LaCoAl4 (Cmcm); PBEsol+DMFT; long-time d-shell moment in the paramagnet (maximum over sites): 0.053 μ_B; largest instantaneous d-shell magnetic moment: 1.329 μ_B; ratio of the quasiparticle effective mass to the band mass: 1.128
Fe2Co2Ni5Au3 (Cm); DFT-PBEsol; DOS within ~0.4 eV of EF: 0.919 states/eV per atom; near-EF spin polarization: -61.24 %; largest local spin magnetic moment μ_spin: 2.816 μ_B
HfCo3B2 (P6/mmm), on the lattice of VCo3B2; DFT-r2SCAN; average nearest-neighbor distance ⟨dNN⟩: 2.109 angstrom; mean Hf-site bond distance (CN = 20): 2.770 angstrom
Mo3Hg (Pm-3n); DFT-r2SCAN; ΔHf: 0.4 eV per atom
MgCd2HgS4 (I-42m); DFT-r2SCAN; median optical excitation energy: 6.095 eV
SrCa2Pt9 (R-3m); DFT-PBEsol; mass density: 14.62 g/cc; average nearest-neighbor distance ⟨dNN⟩: 2.769 angstrom; lattice parameter a: 5.374 angstrom; c-axis lattice parameter: 26.20 angstrom; average distance from the Pt site to its first coordination shell: 2.688 angstrom
Li2N2C2SO (Pm); rev-vdW-DF2; ΔHf: -0.8 eV per atom
Rh2CoPtAl4 (R-3m); DFT-HSE06 (remark: doubtful); V/N: 13 A^3/atom